First-principles data

## gas-phase reaction SnCl3(O2CH) → SnCl3 + O2CH
a collision-limit estimate on r2SCAN-D4//PBE0-D3(BJ) results
remark: not checked against measurements
upper-bound log10 k(p→∞) at 200 °C, with k in s⁻¹: -14.8
upper-bound log10 k(p→∞) at 300 °C, with k in s⁻¹: -8.9
upper-bound log10 k(p→∞) at 400 °C, with k in s⁻¹: -4.7

## gas-phase reaction Fe(CO)4(PF3) → Fe(CO)4 + PF3
a collision-limit estimate on ωB97M-V//PBE0-D3(BJ) results
remark: not checked against measurements; unsure, as CCSD(T) disagrees; a ground state's spin is unsure
upper-bound log10 k(p→∞) at 200 °C, with k in s⁻¹: 4.4
upper-bound log10 k(p→∞) at 300 °C, with k in s⁻¹: 7.1
upper-bound log10 k(p→∞) at 400 °C, with k in s⁻¹: 9.0

## gas-phase reaction TiEt(NMe2)3 → TiEt(NMe2)2 + NMe2
a collision-limit estimate on r2SCAN-D4//PBE0-D3(BJ) results
remark: not checked against measurements
upper-bound log10 k(p→∞) at 200 °C, with k in s⁻¹: -16.4
upper-bound log10 k(p→∞) at 300 °C, with k in s⁻¹: -10.0
upper-bound log10 k(p→∞) at 400 °C, with k in s⁻¹: -5.6

## the gas-phase reaction ReO3Et → ReO3 + Et
a collision-limit estimate on ωB97M-V//PBE0-D3(BJ) results
remark: not checked against measurements
upper-bound log10 k(p→∞) at 200 °C, with k in s⁻¹: -15.6
upper-bound log10 k(p→∞) at 300 °C, with k in s⁻¹: -9.5
upper-bound log10 k(p→∞) at 400 °C, with k in s⁻¹: -5.2

## gas-phase reaction SF5 → SF4 + F
a collision-limit estimate on CCSD(T)//PBE0-D3(BJ) results
remark: not checked against measurements
upper-bound log10 k(p→∞) at 200 °C, with k in s⁻¹: 0.3
upper-bound log10 k(p→∞) at 300 °C, with k in s⁻¹: 3.2
upper-bound log10 k(p→∞) at 400 °C, with k in s⁻¹: 5.4

## the gas-phase reaction Si(OH) → Si + OH
a collision-limit estimate on CCSD(T)//PBE0-D3(BJ) results
remark: not checked against measurements
upper-bound log10 k(p→∞) at 200 °C, with k in s⁻¹: -37.5
upper-bound log10 k(p→∞) at 300 °C, with k in s⁻¹: -28.1
upper-bound log10 k(p→∞) at 400 °C, with k in s⁻¹: -21.6

## gas-phase reaction MgFCl → MgCl + F
a collision-limit estimate on CCSD(T)//PBE0-D3(BJ) results
remark: not checked against measurements
upper-bound log10 k(p→∞) at 200 °C, with k in s⁻¹: -47.3
upper-bound log10 k(p→∞) at 300 °C, with k in s⁻¹: -36.2
upper-bound log10 k(p→∞) at 400 °C, with k in s⁻¹: -28.3

## gas-phase reaction Si(CF3)(NMe2)3 → Si(NMe2)3 + CF3
a collision-limit estimate on r2SCAN-D4//PBE0-D3(BJ) results
remark: not checked against measurements
upper-bound log10 k(p→∞) at 200 °C, with k in s⁻¹: -19.3
upper-bound log10 k(p→∞) at 300 °C, with k in s⁻¹: -12.5
upper-bound log10 k(p→∞) at 400 °C, with k in s⁻¹: -7.7

## gas-phase reaction Zr(MeCp)(OH)3 → Zr(MeCp)(OH)2 + OH
a collision-limit estimate on PBE0-D3(BJ) results
remark: not checked against measurements
upper-bound log10 k(p→∞) at 200 °C, with k in s⁻¹: -34.6
upper-bound log10 k(p→∞) at 300 °C, with k in s⁻¹: -25.5
upper-bound log10 k(p→∞) at 400 °C, with k in s⁻¹: -19.1

## gas-phase reaction Co(vtms)(CO)2(NO) → Co(vtms)(CO)(NO) + CO, vtms: vinyltrimethylsilane
a collision-limit estimate on r2SCAN-D4//PBE0-D3(BJ) results
remark: not checked against measurements; the functionals disagree widely; the program warned about an electronic state
upper-bound log10 k(p→∞) at 200 °C, with k in s⁻¹: 2.3
upper-bound log10 k(p→∞) at 300 °C, with k in s⁻¹: 5.1
upper-bound log10 k(p→∞) at 400 °C, with k in s⁻¹: 7.0

## gas-phase reaction [ZnClBr]2 → 2 ZnClBr
a collision-limit estimate on ωB97M(2)//PBE0-D3(BJ) results
remark: not checked against measurements
upper-bound log10 k(p→∞) at 200 °C, with k in s⁻¹: 7.7
upper-bound log10 k(p→∞) at 300 °C, with k in s⁻¹: 9.3
upper-bound log10 k(p→∞) at 400 °C, with k in s⁻¹: 10.5

## gas-phase reaction GeMe3(iBu) → GeMe3 + iBu
a collision-limit estimate on ωB97M-V//PBE0-D3(BJ) results
remark: not checked against measurements
upper-bound log10 k(p→∞) at 200 °C, with k in s⁻¹: -15.8
upper-bound log10 k(p→∞) at 300 °C, with k in s⁻¹: -9.5
upper-bound log10 k(p→∞) at 400 °C, with k in s⁻¹: -5.1

## gas-phase reaction [ZnH(SH)]2 → 2 ZnH(SH)
a collision-limit estimate on CCSD(T)//PBE0-D3(BJ) results
remark: not checked against measurements
upper-bound log10 k(p→∞) at 200 °C, with k in s⁻¹: 7.8
upper-bound log10 k(p→∞) at 300 °C, with k in s⁻¹: 9.5
upper-bound log10 k(p→∞) at 400 °C, with k in s⁻¹: 10.7

## gas-phase reaction Mg(OSiMe3)2 → Mg(OSiMe3) + OSiMe3
a collision-limit estimate on r2SCAN-D4//PBE0-D3(BJ) results
remark: not checked against measurements
upper-bound log10 k(p→∞) at 200 °C, with k in s⁻¹: -30.8
upper-bound log10 k(p→∞) at 300 °C, with k in s⁻¹: -22.1
upper-bound log10 k(p→∞) at 400 °C, with k in s⁻¹: -15.9

## the gas-phase reaction GaMe2(NHMe) → GaMe2 + NHMe
a collision-limit estimate on ωB97M-V//PBE0-D3(BJ) results
remark: not checked against measurements
upper-bound log10 k(p→∞) at 200 °C, with k in s⁻¹: -20.4
upper-bound log10 k(p→∞) at 300 °C, with k in s⁻¹: -13.6
upper-bound log10 k(p→∞) at 400 °C, with k in s⁻¹: -8.7

## the gas-phase reaction [AlH2F]2 → 2 AlH2F
a collision-limit estimate on PBE0-D3(BJ) results
remark: not checked against measurements
upper-bound log10 k(p→∞) at 200 °C, with k in s⁻¹: -1.0
upper-bound log10 k(p→∞) at 300 °C, with k in s⁻¹: 2.3
upper-bound log10 k(p→∞) at 400 °C, with k in s⁻¹: 4.7

## gas-phase reaction Zr(CF3)(OMe)3 → Zr(OMe)3 + CF3
a collision-limit estimate on ωB97M-V//PBE0-D3(BJ) results
remark: not checked against measurements
upper-bound log10 k(p→∞) at 200 °C, with k in s⁻¹: -15.6
upper-bound log10 k(p→∞) at 300 °C, with k in s⁻¹: -9.4
upper-bound log10 k(p→∞) at 400 °C, with k in s⁻¹: -5.1

## gas-phase reaction ScPhCl2 → ScCl2 + Ph
a collision-limit estimate on ωB97M-V//PBE0-D3(BJ) results
remark: not checked against measurements
upper-bound log10 k(p→∞) at 200 °C, with k in s⁻¹: -18.1
upper-bound log10 k(p→∞) at 300 °C, with k in s⁻¹: -11.7
upper-bound log10 k(p→∞) at 400 °C, with k in s⁻¹: -7.3

## gas-phase reaction Mg(EtCp)2 → Mg(EtCp) + EtCp
a collision-limit estimate on ωB97M-V//PBE0-D3(BJ) results
remark: not checked against measurements
upper-bound log10 k(p→∞) at 200 °C, with k in s⁻¹: -17.0
upper-bound log10 k(p→∞) at 300 °C, with k in s⁻¹: -10.4
upper-bound log10 k(p→∞) at 400 °C, with k in s⁻¹: -5.8

## gas-phase reaction RhCp(CO)(SMe2) → RhCp(CO) + Me2S
a collision-limit estimate on PBE0-D3(BJ) results
remark: not checked against measurements; a ground state's spin is unsure
upper-bound log10 k(p→∞) at 200 °C, with k in s⁻¹: -0.2
upper-bound log10 k(p→∞) at 300 °C, with k in s⁻¹: 3.2
upper-bound log10 k(p→∞) at 400 °C, with k in s⁻¹: 5.6

## gas-phase reaction Ti(vinyl)(NMe2)3 → Ti(NMe2)3 + vinyl
a collision-limit estimate on r2SCAN-D4//PBE0-D3(BJ) results
remark: not checked against measurements
upper-bound log10 k(p→∞) at 200 °C, with k in s⁻¹: -14.5
upper-bound log10 k(p→∞) at 300 °C, with k in s⁻¹: -8.7
upper-bound log10 k(p→∞) at 400 °C, with k in s⁻¹: -4.7

## gas-phase reaction SnH2Br2 → SnHBr2 + H
a collision-limit estimate on r2SCAN-D4//PBE0-D3(BJ) results
remark: not checked against measurements
upper-bound log10 k(p→∞) at 200 °C, with k in s⁻¹: -13.8
upper-bound log10 k(p→∞) at 300 °C, with k in s⁻¹: -8.4
upper-bound log10 k(p→∞) at 400 °C, with k in s⁻¹: -4.6

## gas-phase reaction AsFCl2 → AsCl2 + F
a collision-limit estimate on ωB97M-V//PBE0-D3(BJ) results
remark: not checked against measurements
upper-bound log10 k(p→∞) at 200 °C, with k in s⁻¹: -31.4
upper-bound log10 k(p→∞) at 300 °C, with k in s⁻¹: -22.9
upper-bound log10 k(p→∞) at 400 °C, with k in s⁻¹: -17.0

## gas-phase reaction MoCpEt(CO)3 → MoCpEt(CO)2 + CO
a collision-limit estimate on ωB97M-V//PBE0-D3(BJ) results
remark: not checked against measurements
upper-bound log10 k(p→∞) at 200 °C, with k in s⁻¹: 8.3
upper-bound log10 k(p→∞) at 300 °C, with k in s⁻¹: 10.0
upper-bound log10 k(p→∞) at 400 °C, with k in s⁻¹: 11.2

## the gas-phase reaction [Ta(OMe)5]2 → 2 Ta(OMe)5
a collision-limit estimate on ωB97M(2)//PBE0-D3(BJ) results
remark: not checked against measurements
upper-bound log10 k(p→∞) at 200 °C, with k in s⁻¹: 3.3
upper-bound log10 k(p→∞) at 300 °C, with k in s⁻¹: 6.4
upper-bound log10 k(p→∞) at 400 °C, with k in s⁻¹: 8.6

## gas-phase reaction TaF5(py) → TaF5 + pyridine, py: pyridine
a collision-limit estimate on r2SCAN-D4//PBE0-D3(BJ) results
remark: not checked against measurements
upper-bound log10 k(p→∞) at 200 °C, with k in s⁻¹: 3.6
upper-bound log10 k(p→∞) at 300 °C, with k in s⁻¹: 6.2
upper-bound log10 k(p→∞) at 400 °C, with k in s⁻¹: 7.9

## gas-phase reaction Zn(NHMe)2 → Zn(NHMe) + NHMe
a collision-limit estimate on ωB97M(2)//PBE0-D3(BJ) results
remark: not checked against measurements
upper-bound log10 k(p→∞) at 200 °C, with k in s⁻¹: -16.8
upper-bound log10 k(p→∞) at 300 °C, with k in s⁻¹: -10.5
upper-bound log10 k(p→∞) at 400 °C, with k in s⁻¹: -6.1

## gas-phase reaction Ta(SiH3)F4 → TaF4 + SiH3
a collision-limit estimate on CCSD(T)//PBE0-D3(BJ) results
remark: not checked against measurements
upper-bound log10 k(p→∞) at 200 °C, with k in s⁻¹: -6.5
upper-bound log10 k(p→∞) at 300 °C, with k in s⁻¹: -2.2
upper-bound log10 k(p→∞) at 400 °C, with k in s⁻¹: 0.9

## gas-phase reaction W(iPr)F5 → WF5 + iPr
a collision-limit estimate on ωB97M(2)//PBE0-D3(BJ) results
remark: not checked against measurements
upper-bound log10 k(p→∞) at 200 °C, with k in s⁻¹: -0.5
upper-bound log10 k(p→∞) at 300 °C, with k in s⁻¹: 3.1
upper-bound log10 k(p→∞) at 400 °C, with k in s⁻¹: 5.7

## the gas-phase reaction AlMe2(OtBu) → AlMe2 + OtBu
a collision-limit estimate on PBE0-D3(BJ) results
remark: not checked against measurements
upper-bound log10 k(p→∞) at 200 °C, with k in s⁻¹: -32.4
upper-bound log10 k(p→∞) at 300 °C, with k in s⁻¹: -23.3
upper-bound log10 k(p→∞) at 400 °C, with k in s⁻¹: -17.0

## gas-phase reaction Sr(iPr-amd)2 → Sr(iPr-amd) + iPr-amd, iPr-amd: N,N'-diisopropylacetamidinato
a collision-limit estimate on PBE0-D3(BJ) results
remark: not checked against measurements
upper-bound log10 k(p→∞) at 200 °C, with k in s⁻¹: -21.9
upper-bound log10 k(p→∞) at 300 °C, with k in s⁻¹: -14.4
upper-bound log10 k(p→∞) at 400 °C, with k in s⁻¹: -9.2

## the gas-phase reaction CrO2Et2 → CrO2Et + Et
a collision-limit estimate on CCSD(T)//PBE0-D3(BJ) results
remark: not checked against measurements; a large T1 diagnostic
upper-bound log10 k(p→∞) at 200 °C, with k in s⁻¹: -1.9
upper-bound log10 k(p→∞) at 300 °C, with k in s⁻¹: 1.9
upper-bound log10 k(p→∞) at 400 °C, with k in s⁻¹: 4.6